Calculated properties

## Ru₂Co₂Pt₃Ge₂Si₂ [P3m1]
optB86b-vdW results
density of states within about 0.4 eV of the Fermi level: 0.767 states/eV per atom
spin polarisation near the Fermi level: -24.84 %
largest spin moment on one atom: 1.329 μB

## TiNbH₄ [R3̄m], Nb_Ti×, 24-atom cell, from the pure elements
r2SCAN results
remark: doubtful: it includes the strain energy of another functional's geometry
formation energy: 0.8 eV

## Pt₂Ni₃ (100) surface [C2/m], 3.7 Å film
PBE results
work function: 5.3 eV

## stibnite Sb2S3 [Pnma], sheet, 1 layer
r2SCAN+D3(BJ) results
mean distance to the nearest neighbour: 2.491 Å
height between the outermost atoms: 4.863 Å
lattice constant a: 3.799 Å
lattice constant b: 11.12 Å

## 1T-HfS2 [P-3m1], sheet, 1 layer
HSE06 results
ionization energy: 7.0 eV

## IrCoGeSi (100) surface [P2₁], 4.6 Å film
PBE results
remark: doubtful: the gap is so narrow that the bands may be crossed or inverted
theoretical smallest direct gap: 0.094 eV

## NaYAsBr [P4/mmm], neutral Br vacancy, 32-atom cell, from the pure elements
PBEsol results
formation energy: 3.9 eV

## WHfS₂Te₂ [P6̄m2], Te_S×, 24-atom cell, from the pure elements
rev-vdW-DF2 results
formation energy: 1.5 eV

## CrGaO₃ [R3c]
PBEsol results
largest spin moment on one atom: 2.822 μB

## BN [P6̄m2], two-dimensional structure, 1 layer
r2SCAN+rVV10 results
mean electron effective mass: 0.94 m_e

## Hf₃Sb (0001) surface [P6₃/mmc], 5.2 Å film
LDA results
remark: doubtful: it includes the strain energy of another functional's geometry
surface energy: 1.5 J/m2

## Ca2Sn [P63/mmc]
PBE results
formation energy: -0.6 eV/atom